formula	case	theory	min. Nb-F distance (centre to ligand) [angstrom]	center-to-ligand d_max(Nb–F) [angstrom]	r(Nb-N) [angstrom]	F-Nb-F bond angle (min.) [°]	maximum F-Nb-F angle [°]	min ∠F-Nb-N [°]
gaseous NbF5(NHMe2)	name: (dimethylamine)pentafluoroniobium	ωB97X-D3(BJ)	1.848	1.874	2.327	88	163	79